First-principles data

formula  case  theory  remark  isotropic component of the aluminum-27 hyperfine interaction [MHz]  b(²⁷Al) = (A∥ − A_iso)/2 [MHz]
alpha-aluminum(III) oxide  defect pair of O-site C and a Cu interstitial, charge +1, spin 1, about C1 symmetry, nucleus: Al with 5 O at 1.83 to 2.03 Å and 1 C at 2.11 Å, 2.11 Å from the atom with the most spin  r²SCAN on HSE06 geometries  the isotropic part lacks core polarization  41.3  5.41
w-aluminium nitride  defect pair of Al-site Zr and an Al vacancy defect, charge -1, spin 1/2, about C1 symmetry, nucleus: Al with 4 N at 1.88 to 1.90 Å, 4.6 Å from the atom with the most spin  PBEsol on HSE06 geometries  the isotropic part lacks core polarization  5.93  1.23